SrLa [#221] | AM05 | ΔEf: 0.18 eV/atom
LaCrGe3 [#194] | MACE-MPA-0 (machine-learned potential) | ΔEf: -0.46 eV/atom
Re3NbS5Se3 [#156] | optB88-vdW | ΔEf: -0.51 eV/atom
CsBa2AsCl2 [P-6m2] | revTPSS (remark: doubtful: it includes the strain energy of another functional's geometry) | ΔEf: -1.76 eV/atom